First-principles data

We ran r²SCAN on B2 LuAu [Pm-3m] (-3% biaxial strain in the (111) plane, other dimensions held) and found that its mean distance to the nearest neighbour is 2.957 Å, its shortest distance from Au to its first shell of neighbours is 2.957 Å and its longest distance from Au to its first shell of neighbours is 3.038 Å.

When a 2D sheet of TiPSe$_3$ (constrained to the TiPS$_3$ lattice) is calculated with GGA-PBEsol, the mean distance to the nearest neighbour is 2.280 Å, the height between the outermost atoms is 3.518 Å and the mean distance from the Se site to its first shell of neighbours is 2.208 Å.

We ran GGA-PBEsol on AuNi$_2$Sn [P$\bar{6}$m2] (constrained to the AuCu$_2$Sn lattice) and found that its mean distance to the nearest neighbour is 2.526 Å and its mean distance from the Ni site to its 8 nearest neighbours is 2.584 Å.

When ScGaO3 [R3c] (on the lattice of ScInO3) is calculated with GGA-PBE, the mean distance to the nearest neighbour is 1.916 Å and the mean distance from the Ga site to its 6 nearest neighbours is 2.366 Å.